Simulation summary

r2SCAN+rVV10 predicts that Ti<sub>2</sub>CoNi<sub>2</sub>Si<sub>4</sub> (#156) has a density of states within about 0.2 eV of the Fermi level of 0.281 states/eV per atom.
HSE06+D3(BJ) gives a neutral Te-on-S antisite (site 5 of 5) in Mo4S5Te3 (Pm) (24-atom cell) a computed widest gap near the Fermi level of 1.165 eV and a computed gap between filled and empty levels of 1.165 eV.
EAM (force field) gives Ti<sub>3</sub>NiAgAl (#139) a shear modulus (Hill average) of 30.96 GPa, a Young's modulus (Hill average) of 84.04 GPa, a highest zone-centre vibration of the computed cell of 284.9 cm⁻¹, an energy of mixing from Ti3Ni2Al and Ti3Ag2Al in the P4/mmm structure of 49.51 meV/atom, a Poisson's ratio (Hill average) of 0.357 and a longitudinal speed of sound in a polycrystal of 4.980 km/s.
PET-OMat-S (machine-learned potential) gives KLiTe (#129) a bulk modulus of 19 GPa.
optPBE-vdW gives Ti<sub>15</sub>Te<sub>10</sub>Br<sub>2</sub> (#8) (short dopant–dopant distance) a density of states within about 0.4 eV of the Fermi level of 0.836 states/eV per atom.
DFT (PBEsol) gives a Fe-on-Co substitution (next to 9 Co and 3 Ni) in Co<sub>3</sub>Ni (#187) (16.7% Fe doping) a lattice constant a of 2.455 Å, a lattice constant c of 7.998 Å, a mean distance from the doped site to its 12 nearest neighbours of 2.473 Å and a change in volume per atom of 0.824 %.
r2SCAN+SOC gives Cs<sub>2</sub>Cu<sub>2</sub>SSe (#38) an electron effective mass of 0.41 electron masses.
ωB97X gives Te substituting for S in RbCrS2O8 (P-3) (1 in 6) a computed widest gap near the Fermi level of 9.693 eV, a computed gap between filled and empty levels of 9.693 eV, a net spin moment of the cell of 9 μB and a largest spin moment on one atom of 2.823 μB.
optPBE-vdW gives a neutral vacancy on the Al sublattice in Zn<sub>3</sub>Ga<sub>3</sub>Al (#148) (28-atom supercell) a density of states within about 0.4 eV of the Fermi level of 0.322 states/eV per atom.
WC gives Zr<sub>5</sub>Ru<sub>4</sub>Cu(110) surface (#123) (slab thickness = 9.1 Å) a work function of 3.71 eV.
r2SCAN meta-GGA predicts that the (010) surface of Co2Ge3 (C2/c) (7.4 Å film) has a density of states within about 0.2 eV of the Fermi level of 0.421 states/eV per atom.
PBEsol+DMFT gives CdVO<sub>3</sub> (#62) a computed band gap of 0.71 eV.
TASK predicts that neutral antisite Sc on the Br sublattice in a sheet of scandium oxybromide (ScOBr) (24-atom supercell) (remark: doubtful) has an electron affinity of 1.89 eV.
rVV10 predicts that Au<sub>3</sub>Te<sub>6</sub>BrCl<sub>2</sub> (#1) has a density of 6.941 g/cm³, a mean distance to the nearest neighbour of 2.781 Å, a lattice constant a of 6.342 Å, a lattice constant b of 7.049 Å, a lattice constant c of 8.833 Å and a mean distance from Cl to its nearest neighbour of 2.862 Å.
r2SCAN+SOC gives Nb<sub>3</sub>VN<sub>4</sub>(11-20) surface (#156) (slab thickness = 4.7 Å) an electron affinity of 3.44 eV.
r2SCAN+SOC predicts that a neutral vacancy on the Mg sublattice in MgRhCu<sub>2</sub> (#123) (32-atom supercell) has a density of states within about 0.4 eV of the Fermi level of 0.570 states/eV per atom.